Q: What does r²SCAN give for Fe3Ni (space group P2/m)?
A: The net spin magnetisation per cell is 36.22 μB and the maximum atom-resolved spin moment is 2.867 μB.

Task: estimate the BEEF-vdW result for Al substituting for Ge (4-fold site) in MgGe2O5 (space group C2/c) (1 in 8).
Answer: net spin magnetisation per cell 1 μB and maximum atom-resolved spin moment 0.125 μB

Task: estimate the LDA result for the neutral point defect Nb_i in Ba3MgTaNbO9 (space group P3m1) (30-site supercell) (remark: doubtful: the moment doesn't fit the electron count, so bands are partly filled on this k-mesh).
Answer: net spin magnetisation per cell 2.368 μB and maximum atom-resolved spin moment 1.464 μB

Task: estimate the N12 result for S substituting for I (next to 2 In, 1 Na and 3 Rb) in Rb2NaInI4 (space group P2/m) (1 in 16).
Answer: net spin magnetisation per cell 1 μB and maximum atom-resolved spin moment 0.171 μB

Task: estimate the r²SCAN result for the neutral point defect Ca_i in BaCaZnS3 (space group Cmcm) (36-site supercell) (remark: doubtful).
Answer: net spin magnetisation per cell 0.251 μB and maximum atom-resolved spin moment 0.021 μB

Q: What does HLE16 give for the point defect Zr_Cu in chalcopyrite CuGaTe2 (1 of 8 replaced) (remark: doubtful: the moment doesn't fit the electron count, so bands are partly filled on this k-mesh)?
A: The net spin magnetisation per cell is 2.698 μB and the maximum atom-resolved spin moment is 1.413 μB.

Q: What does MS-B86bl give for the neutral point defect Vac_Mo (site 1 of 2) in TaMo2ReSe8 (space group Pmm2) (24-site supercell) (remark: doubtful)?
A: The net spin magnetisation per cell is 0.970 μB.

Task: estimate the WC result for Mn substituting for Cd (next to 1 Se and 3 Te) in Cd2Hg2SeTe3 (space group Pm) (1 in 8) (remark: doubtful: the moment doesn't fit the electron count, so bands are partly filled on this k-mesh).
Answer: net spin magnetisation per cell 4.889 μB and maximum atom-resolved spin moment 4.568 μB